{"formula": "hexagonal diamond tin", "sg": "No. 194", "case": "(10-10)-oriented surface, 8.0-Å-thick slab passivated with hydrogen", "xc": "DFT (PBEsol)", "electron affinity [eV]": 3.9}
{"formula": "2H-copper aluminum oxide", "case": "(11-20)-oriented surface, slab thickness = 5.7 Å", "xc": "DFT (PBEsol)", "electron affinity [eV]": 3.3}
{"formula": "lithium indium diselenide (LiInSe2)", "sg": "No. 33", "case": "(0 1 0)-oriented surface, slab thickness = 12.8 Å", "xc": "PBE+D3", "electron affinity [eV]": 4.2}
{"formula": "rubidium sulfide (Rb2S)", "case": "(111) thin film, thickness of about 9 Å, with substitution of the outermost Rb by Na", "xc": "PBEsol+SOC", "electron affinity [eV]": 2.5}